Simulation summary

Within PBEsol on HSE06 geometries, an arsenic vacancy defect complexed with zinc on the gallium site in GaAs (charge -1, spin 1/2, about Cs symmetry, nucleus: Zn with 3 As at 2.39 to 2.40 Å, part of the defect, 4.12 Å from the atom with the most spin) (remark: this charge is never the stable one; the isotropic part lacks core polarization) is found to have a ⁶⁷Zn Fermi contact parameter a of 0.01 MHz and a b(⁶⁷Zn) (hyperfine convention A∥ = a + 2b) of 0.07 MHz.

S on Si's site next to S on Si's site in diamond cubic Si (Fd-3m) (net spin 0 μB at charge +2 and 1 μB at charge +1) was studied in HISS (remark: such values missed their lab check), where its PL FWHM (0 K, electron capture, initial charge +2) equals 0.05 eV and its photoluminescence linewidth at 0 K for recombination of a valence-band hole with the defect in charge state +1 equals 0.06 eV.

the gas-phase dissociative electron attachment e⁻ + PGMEA → CH3OCH2CH(CH3)OCO + CH3⁻ (parent molecule: 1-methoxy-2-propyl acetate) was studied in CCSD(T)//ωB97X-D3(BJ) (remark: not checked against measurements), where its thermochemical threshold at 0 K equals 3.94 eV.

bond scission in Mo(PF$_{3}$)$_{6}$* to give Mo(PF$_{3}$)$_{5}$* and PF$_{3}$* on Mo(110) with a pre-existing CO adlayer of density 8.0 nm⁻² (periodic surface cell of 1.75 square nanometres) was studied in r2SCAN+rVV10//rev-vdW-DF2 (remark: the same calculation in rev-vdW-DF2 missed its lab check on clean surfaces' barriers; the clean surface's value is doubtful), where its transition-state energy relative to that on the clean surface, both referenced to the gas phase equals 0.66 eV.

Zn on Ga's site next to Zn on Ga's site in beta-Ga2O3 (C2/m) (charge -1, spin 1/2, on the Ga site with 4 O at a mean 1.84 Å and the Ga site with 4 O at a mean 1.84 Å, about Cs symmetry, nucleus: Ga with 4 O at 1.83 to 1.86 Å, 3.28 Å from the atom with the most spin, mean of 2 alike) was studied in hybrid DFT (HSE06) (remark: the isotropic part lacks core polarization), where its ⁶⁹Ga isotropic hyperfine coupling equals -11.8 MHz and its ⁶⁹Ga anisotropic hyperfine parameter b (A∥ = a + 2b) equals 0.49 MHz.

An O atom (of a hydroxyl; neighbours In at 2.15 Å (which has 6 O), In at 2.16 Å (5 O); H at 1.005 Å; 1.01 Å from the defect) at interstitial H (charge +1; as a hydroxyl; nearest metals Zn at 2.2 Å, In at 2.5 Å, In at 2.7 Å, Zn at 2.8 Å and Zn at 2.9 Å) in amorphous indium zinc oxide with an atomic In:Zn ratio of 1:2 was studied in HSE06 on r2SCAN geometries (remark: such values missed their lab check; a learned potential made the glass), where its oxygen-17 quadrupolar coupling C_Q equals 5.34 MHz and its quadrupole asymmetry parameter η equals 0.62.

Within r2SCAN+rVV10, a ferroelectric o-phase (Pca21) Hf$_{0.5}$Zr$_{0.5}$O$_{2}$ (001) layer between two grounded N-terminated TiN (111) contacts (8 cation planes thick, ordered alloy, rock-salt TiN strained to fit the film, abrupt single-domain model, polarization counted from cubic fluorite, with 1 O removed for each outermost cation at its top interface, polarized toward the top interface) (remark: not checked against measurements; an electrode reconstructed; an electrode reconstructed in the reference capacitor; includes any change in the interface's reconstruction) is found to have an O extraction energy from the stoichiometric interface (μ$_{O}$ from O$_{2}$ at 0 K, no correction applied) of 3.03 eV per O removed.

A surface O atom (bonded to 2 Hf, and to C of the adsorbate; level with the adsorbate-free surface's top heavy atom) beside intact adsorbed CF3COOH on clean ($\bar{1}$11)-oriented monoclinic HfO$_{2}$ surface (surface coverage 0.76 nm⁻²) was studied in r2SCAN ΔSCF on r2SCAN+rVV10 geometries (remark: its lab check passed, but had no case like this; at best metastable, as a reacted form is lower; a bond of the surface opens), where its O 1s core-level binding energy (CLBE, from the surface's pre-adsorption vacuum level, aligned to one measured peak) equals 537.12 eV, its binding energy offset of the oxygen 1s photoemission peak from the substrate's own peak equals 1.64 eV, its initial-state O 1s chemical shift referenced to the substrate signal equals 0.89 eV and its final-state (screening) contribution to the O 1s binding energy shift from the substrate line equals 0.75 eV.

Within DFT (r2SCAN), C on B's site next to Mg on B's site in h-BN (P63/mmc) (at the measured lattice, charge +1, C1 symmetry, local vibrational mode: the only one, mainly a stretch of N-C) (remark: may lie within the host's longitudinal optical band) is found to have a harmonic wavenumber ν̃ of 1582 1/cm and a harmonic LVM frequency for ¹⁵N instead of ¹⁴N at one nitrogen located 1.31 Å from the defect carbon of 1569 1/cm.

the reaction Cu(P(CH3)3)(Cp)* + H* → Cu(P(CH3)3)* + CpH* on Al/Cu-terminated η2-CuAl(001) (axes b < c < a) was studied in rev-vdW-DF2 (remark: the saddle is only one stage's, and another may be higher; DFT didn't follow the whole path), where its Cu-C separation at the saddle point for the dissociating bond equals 2.48 angstrom, its length of the forming C-H bond in the transition state equals 1.68 angstrom, its imaginary frequency of the transition state (magnitude, rigid slab) equals 697 1/cm, its net Bader charge on the adsorbate in the activated complex equals -1.70 e and its zero-point energy correction to the forward activation energy equals -0.07 eV.

Within optB88-vdW on rev-vdW-DF2 geometries, an ordered monolayer of the amine C18H39N (R-NH2 → RNH2*, R = octadecyl) on pristine (110) face of RuO$_{2}$ (5.1 molecules/nm², 2 per cell) (remark: this kind of calculation missed its lab check; r2SCAN+rVV10's magnetism here may be an artefact; such changes were mostly too negative; noisy by about 0.05 eV; without spin, though the layer may be magnetic) is found to have a work function difference (coated minus uncoated) of -2.30 eV.

Within r2SCAN with a full core hole, an O atom (neighbours In at 2.10 Å (which has 5 O), In at 2.12 Å (5 O), In at 2.16 Å (6 O)) in amorphous mixed oxide of indium, gallium and zinc in the atomic proportions 3:1:1 (melt-quench model no. 8, without defects, 1 eV smearing, energy calibration from the experimental ZnO peak position) (remark: such values missed their lab check; a learned potential made the glass) is found to have a location of the 5th of 5 maxima in the O K-edge absorption cross-section of 542.6 eV.